Computed values

Crystal, System, Functional, Remark, Density of states within about 0.2 eV of the Fermi level [states/eV per atom]
PdPtSc2, "thin film exposing the (110) face, with a thickness of about 9 Å", LDA, doubtful, 0.607